Computed values

| formula | space group | method | result |
|---|---|---|---|
| Rb2Li14Pb3O14 | Immm | DFT (r2SCAN) | nearest neighbours (Li–O) 1.89 Å; nearest neighbours (Pb–O) 2.14 Å; nearest neighbours (Rb–O) 3.09 Å |
| GdCl2 | R3m | r2SCAN+rVV10 | nearest neighbours (Gd–Cl) 2.77 Å |
| LiCrP2S7 | C2 | r2SCAN+rVV10 | nearest neighbours (P–S) 2.01 Å; nearest neighbours (Cr–S) 2.39 Å; nearest neighbours (Li–S) 2.44 Å |
| YPd4Ga6 | P-6m2 | DFT (r2SCAN) | nearest neighbours (Pd–Ga) 2.52 Å; nearest neighbours (Y–Ga) 3.19 Å |
| MnZn2 | I4/mmm | DFT (r2SCAN) | nearest neighbours (Zn–Zn) 2.67 Å; nearest neighbours (Mn–Zn) 2.70 Å |
| melanothallite (Cu2OCl2) | - | r2SCAN+U | nearest neighbours (Cu–O) 1.95 Å; nearest neighbours (Cu–Cl) 2.27 Å |
| InTiIrO6 | P4_2nm | DFT (r2SCAN) | nearest neighbours (Ir–O) 1.92 Å; nearest neighbours (Ti–O) 1.95 Å; nearest neighbours (In–O) 2.10 Å |
| Sc6Ru5In | Immm | DFT (r2SCAN) | nearest neighbours (Sc–Ru) 2.73 Å; nearest neighbours (Sc–In) 2.91 Å |